{"compound": "Mg2CdZnSe4(11-20) surface", "space_group": "P3m1, trigonal", "system": "10.4 Å film", "method": "r2SCAN+D3(BJ)-ATM", "remark": "doubtful: it includes the strain energy of another functional's geometry", "surface formation energy [J m-2]": 0.5}